Within UppASD on a fit to orders in HSE06, alpha-Fe2O3 in R-3c is found to have a Néel temperature that the spin dynamics takes of 1069 K, a frequency of the highest magnons at 300 K of 23.8 THz and a width of the highest magnons' line at 300 K of 1.2 THz.

Within UppASD on a fit to orders in HSE06, Ca2CuFeO3S in P4/nmm is found to have a Néel temperature that the spin dynamics takes of 474 K, a frequency of the highest magnons at 300 K of 18.4 THz and a width of the highest magnons' line at 300 K of 1.9 THz.